Calculated properties

Calculations on Cl on N's site in wurtzite AlN (P63mc) (charge -1, spin 1/2, about Cs symmetry, nucleus: Al with 3 N at 1.88 to 1.97 Å and 1 Cl at 2.36 Å, 2.94 Å from the atom with the most spin, mean of 2 alike) with HSE06 (remark: the isotropic part lacks core polarization) yield an isotropic ²⁷Al hyperfine coupling a of 218 MHz and an axial ²⁷Al hyperfine coupling b (A∥ = a + 2b) of 16.9 MHz. Calculations on substitutional Al at the Hf site in amorphous HfO2 between two Ru(0001) electrodes (d = 2.6 Å from the electrode's outermost plane, interface 1, 5 O + 3 Ru coordination, 10.5×10¹³ cm^-2) with HSE06 (remark: one site in one model; includes another atom's leaving its site; run without spin) yield a number of Bader electrons that the electrode gains from the defect of -0.44 and a Bader charge of the Al atom of 2.56 e. Calculations on the reaction CN* → C* + N* on Ni/Si-terminated NiSi(010) (axes b < a < c) with harmonic transition-state theory on RPBE//rev-vdW-DF2 yield a log10 of the forward rate constant in s⁻¹ (200 °C) of -6.6, a log10 of the forward rate constant in s⁻¹ (300 °C) of -3.2, a log10 of the forward rate constant in s⁻¹ (400 °C) of -0.8 and a log10 of the backward rate constant in s⁻¹ (300 °C, per site at unit coverages) of -5.5. With HSE06 ΔSCF on r2SCAN+rVV10 geometries, we obtain for a Cl atom (in C3H7Cl2Si; bonded to Si; one of 2 alike) of the adsorbed product of the step Si-H* + Si(nPr)Cl3 → Si-Si(nPr)Cl2* + HCl on Si(100)-(2×1) with two H atoms per dimer, one at each end (adsorption density 0.85 nm⁻²) (remark: its lab check passed, but had no case like this; the product may have lower forms) a core-level Cl 2p3/2 binding energy (from the vacuum level of the adsorbate-free surface, calibrated to one measured line) of 204.19 eV. With harmonic transition-state theory on RPBE//rev-vdW-DF2, we obtain for O2* dissociation to 2 O* on C2H5/Ru(0001) at a coverage of 2.9 C2H5/nm² (slab area 1.02 × 10⁻¹⁴ cm² per cell) (remark: the layer rearranges into a higher form than its reference, and a lower one may exist; the search may have missed a lower arrangement of the layer; any barrier to entering the layer is left out; no saddle, as the path falls straight to the products) a log10 of the reaction probability per collision from the gas (300 °C, if the layer doesn't block it) of 0.0. Calculations on a platinum substitutional on cadmium (PtCd) in cadmium telluride (CdTe) with DD-RSH-CAM (remark: a charge may not be stable) yield a lowest stable charge of -2 e. With RPBE on rescaled r2SCAN geometries, we obtain for a free-standing 1.84 nm thick (111) film of CoSi2 (Fm-3m) (18 atomic layers, both faces Si-terminated and cut 0.77 Å above the next Co layer, with 8.2 F atoms/nm² adsorbed in an ordered layer on the top face, 300 K, current along [1-21]) (remark: not checked against measurements; partly reconstructed from the ideal cut) a ballistic conductance per width of 16.5 G₀/nm, a ballistic conductance per cross-sectional area of 0.686 ×10¹⁵ S/m², a ratio to the bulk's ballistic conductance per area of 0.860, a ratio to the bulk's conductivity (at the same constant relaxation time) of 0.716 and a ratio to the clean film's ballistic conductance (along the same crystal direction) of 0.863. With r2SCAN with HSE06 band edges, we obtain for a gallium substitutional on carbon (GaC) in 4H-silicon carbide (lattice site of multiplicity 2 and Wyckoff letter b, bonded to 4 Si, bond lengths averaging 1.88 Å) (remark: this method missed its lab check) a lowest stable charge of -1 e. Calculations on Ca-substituted wurtzite ZnO (8.33% cation-site substitution) ((0001) film, -1% biaxial strain, one Zn44Ca4O48 SQS) with r2SCAN+rVV10 (remark: the same calculation in HSE06 missed its lab check) yield a calculated band gap (counting any defect levels) of 1.4 eV. With r2SCAN-D4//ωB97X-D3(BJ), we obtain for the gas-phase dissociation InMe2I → InMe2 + I (remark: not checked against measurements) a bond dissociation energy at 0 K of 3.15 eV. With PBEsol on r2SCAN geometries, we obtain for Al on Ni's site in amorphous Ni60Nb40 (mean over sites) (remark: not checked against measurements; a learned potential made the glass; only 1 site gave a value; sites were chosen for an easy hop of the host's atom) a binding energy to a neighbouring Ni vacancy (positive if they attract) of 0.05 eV and a barrier to hop into a neighbouring Ni vacancy of 0.04 eV. With PBEsol on r2SCAN geometries, we obtain for Si-site In at a (0001) planar stacking fault (SF) in tantalum disilicide (TaSi2) (P6_222) (one half-crystal displaced by 1/6[2-1-10] relative to the other) (remark: not checked against measurements) a segregation energy (on the site nearest the fault plane, negative if bound) of -0.066 eV and a segregation energy (on the lowest site near the fault, negative if bound) of -0.132 eV. Calculations on inward diffusion of N at the W(110) surface (1.8 N atoms/nm², from its most stable site on the surface to that up to 2.15 Å deep) with RPBE on rescaled rev-vdW-DF2 geometries yield an overall barrier (without zero-point energy) of 2.79 eV. With rev-vdW-DF2, we obtain for CH2CH2I on Mo(110) (remark: some starts fell apart, so it may be short-lived) a shortest bond from adsorbate C to surface Mo of 2.29 Å, a shortest bond from adsorbate H to surface Mo of 2.10 Å, a longest C-H bond length within the adsorbate of 1.15 Å, a C-C bond length within the adsorbate of 1.51 Å and a C-I bond length within the adsorbate of 2.23 Å. With RPBE//rev-vdW-DF2, we obtain for SiBr2Cl on the Mo/Si-terminated (110) surface of tetragonal MoSi2 (remark: the same calculation in rev-vdW-DF2 missed its lab check) a formation energy (against HCl(g), SiH4(g), HBr(g) and H2(g)) of -2.98 eV. Calculations on the addition reaction OsO4 + BH3 → OsH(O)3(BH2O) in the gas phase with ωB97X-D3(BJ) yield a reaction entropy at 298 K and 1 bar of -123.5 J/(mol K) and a zero-point contribution to the reaction enthalpy of 12.6 kJ/mol. With LDA, we obtain for layered hexagonal phase of GaN with a scandium cation fraction of 50%, constrained to stay flat (in-plane cell vectors of the wurtzite phase's (0001) plane scaled by +2% biaxial strain, one special quasi-random Ga24Sc24N48 cell) (remark: not checked against measurements) a lattice constant a of 3.426 Å and a lattice constant c of 4.523 Å. Calculations on the reaction CH3O* → HCHO* + H* on Co/Si-terminated CoSi(100) with optB88-vdW//rev-vdW-DF2 (remark: not checked against measurements) yield a reaction energy (each species adsorbed separately) of 0.59 eV. With RPBE//r2SCAN+rVV10, we obtain for the reaction Ga* + 3 F* → Ga vacancy + GaF3(g) at a top Ga atom (originally bonded to 5 F) on fivefold-coordinated site on GaF3(01-12) (periodic surface cell, 2.01 nm² in area) (remark: not checked against measurements) a desorption energy of the etch product of 2.28 eV. With r2SCAN + spin-orbit coupling, we obtain for Li2Pt (P6/mmm) (remark: not checked against measurements; the lattice has imaginary phonons at 295 K in one or more functionals) a ballistic conductance per area (across the (0001) plane) of 0.862 ×10¹⁵ S/m², a ballistic conductance per area (across the (10-10) plane) of 0.290 ×10¹⁵ S/m², a ballistic conductance per area (across the (11-20) plane) of 0.282 ×10¹⁵ S/m², a ballistic conductance per area (across the (10-11) plane) of 0.713 ×10¹⁵ S/m² and a ballistic conductance per area (mean over all planes) of 0.541 ×10¹⁵ S/m². With r2SCAN, we obtain for Cu at the coincidence interface of Ru(0001) with N-terminated WC-type TaN(0001) (one solute atom per 1.01 nm², matched at 16:13 surface cells, rotated by 13.9°, TaN strained by 2.2% and 2.2%) (remark: not checked against measurements; an idealized interface, with no sites tried inside the TaN; the fracture surfaces are metastable) a free-surface segregation energy from a substitutional site in bulk Ru (negative if bound) (solute on the TaN fracture surface) of -0.44 eV. Calculations on the gas-phase abstraction Mo(PhEt)2 + H → Mo(cyclo[C(CH2CH2)CHCHCHCHCH])(PhEt) + H2 (PhEt: ethylbenzene) with PBE0-D3(BJ)//ωB97X-D3(BJ) (remark: the same calculation in ωB97M-V missed its lab check on transition metals' reaction enthalpies) yield a reaction enthalpy at 298 K of -5.9 kJ/mol. With B2GP-PLYP-D3(BJ)//ωB97X-D3(BJ), we obtain for the gas-phase dissociative electron attachment e⁻ + RhH(CO)4 → RhH(CO)3⁻ + CO (remark: not checked against measurements) a thermochemical threshold energy at 0 K of -0.43 eV. Calculations on NH3* on Al-terminated θ-CuAl2(001) with optB88-vdW//rev-vdW-DF2 (remark: the same calculation in rev-vdW-DF2 missed its lab check on binding energies) yield a harmonic free energy of adsorption at 10 Pa (200 °C) of 0.23 eV, a harmonic free energy of adsorption at 10 Pa (300 °C) of 0.45 eV and a harmonic free energy of adsorption at 10 Pa (400 °C) of 0.66 eV.